Calculations on Fe2AlS4 [R3m] with r²SCAN yield a V/N of 18 A^3/atom.

Calculations on MgWAg2 [No. 129] with r²SCAN yield an E_form of -0.1 eV atom⁻¹.

Calculations on YAl3S6 [No. 15] with r²SCAN yield a calculated density of 2.95 g/cc, an E_compound − E_competing phases of 24 meV per atom and an energy of cohesion of 4.78 eV atom⁻¹.

Calculations on La2ScN3 [No. 11] with r²SCAN yield a computed band gap of 0.7 eV.

With r²SCAN, we obtain for Mo3B [No. 115] a calculated density of 9.56 g/cc, an E_compound − E_competing phases of 9 meV per atom, an energy of cohesion of 6.02 eV atom⁻¹ and a N(EF) of 0.47 per eV per atom.

With r2SCAN+rVV10 with independent particles and G0W0's gap, at long wavelengths, we obtain for Cs2Mg3Te4 [No. 72] (gap: G0W0, wavelength: 589, thickness: 500) a n(0) (IPA) of 2.08 and a long-wavelength birefringence in the independent-particle approximation of 0.001.

Calculations on ZnScInSe4 [No. 11] with r2SCAN+rVV10 yield an E_form of -1.2 eV atom⁻¹.

With r2SCAN+rVV10, we obtain for Au2SnS4 [P-1] (no spin) a V/N of 26 A^3/atom.

With r²SCAN, we obtain for ThScFe2C2 [No. 115] a calculated density of 7.39 g/cc, an energy of cohesion of 6.03 eV atom⁻¹ and a N(EF) of 0.321 per eV per atom.

Calculations on ScGa4N5 [R3m] with r²SCAN yield a calculated density of 5.65 g/cc, an E_compound − E_competing phases of 89 meV per atom and an energy of cohesion of 4.80 eV atom⁻¹.

Calculations on Ni2Au2Se5 [No. 14] with r2SCAN+rVV10 yield a computed band gap of 0.0 eV.

With r²SCAN, we obtain for Y7B [No. 166] (remark: the magnetic order is undecided) a site magnetic moment (max.) of 0.42 μB, a μ0M of 0.20 T, an absolute spin polarisation at the Fermi level of 4 % and an E(lowest non-FM order) − E(FM) of 0.0 meV per magnetic atom.

With r2SCAN+rVV10, we obtain for YPtTiTe5 [No. 143] a V/N of 28 A^3/atom.

With HSE, we obtain for MgBe2N2 [P-3m1] a computed Eg^dir of 6.56 eV.

Calculations on SrScZrAs3 [No. 11] with derived from VASP (SCAN) and from the RPA on formation and cohesion (on r2SCAN's orbitals) yield an unsigned error in the DFT E_form relative to RPA of 0.06 eV atom⁻¹.

Calculations on Cs6MgGe6Si2 [No. 205] with HSE yield an E_form of -0.2 eV atom⁻¹.

With r2SCAN+U, we obtain for CrTiMoO6 [No. 113] a computed band gap of 1.3 eV.

With r²SCAN, we obtain for BaVC [No. 129] a site magnetic moment (max.) of 0.33 μB, a μ0M of 0.00 T, an absolute spin polarisation at the Fermi level of 0.00 % and an E(lowest non-FM order) − E(FM) of -45 meV per magnetic atom.

Calculations on B4C(001) surface [No. 8] with r²SCAN (remark: may be polar) yield a surface energy γ of 2.9 J m-2.

With HSEsol, we obtain for RbK2NbSe4 [No. 121] a V/N of 33 A^3/atom.

Calculations on Cu2SiO4 [No. 129] with r2SCAN+U yield a V/N of 12 A^3/atom.

Calculations on Zr4PtSi4 [No. 12] with the RPA on formation and cohesion (on r2SCAN's orbitals) (remark: from hcp Zr) yield an ACFDT-RPA formation energy of -0.97 eV atom⁻¹.

Calculations on Li14ZnSn [No. 123] with r²SCAN yield a V/N of 19 A^3/atom.

Calculations on Pb3Ru2O8 [C2] with HSE yield a computed band gap of 0.6 eV.